1. otherwise adsorbate-free GaP(110), reaction Ga(CH3)2* → GaCH3* + CH3* (decomposition of an adsorbed fragment; the group's CH3 moves to a surface Ga atom that is bonded to its site, and its Ga atom bonds to a surface Ga atom that is bonded to its site) at two bonded surface atoms (Ga-CH3 and P-Ga(CH3)2), 1.25 nm² cell: r2SCAN+rVV10 (remark: charges from the smooth valence density) net Bader charge of the reacting P at the TS -0.92 e, net Bader charge of the reacting C at the TS -0.50 e